{"formula": "GeFe2O4", "sg": "Fd-3m", "case": "NSP calculation", "xc": "r2SCAN+rVV10", "remark": "doubtful: it includes the strain energy of another functional's geometry", "ΔE relative to the FM-initialized calculation [meV per Fe atom]": 1278}
{"formula": "RuMoS5", "sg": "I4mm", "xc": "GGA-PBE", "cell volume per atom [Å³/atom]": 31.2}
{"formula": "Suzuki phase Na6CdCl8", "xc": "PBE+D3", "calculated minimum direct band gap [eV]": 4.311}
{"formula": "GeSi2N4", "sg": "P21/m", "case": "under biaxial strain of +1.6% in the (001) plane", "xc": "PBE+D3", "hole effective mass m_h* harmonically averaged over directions [m_e]": 1.078}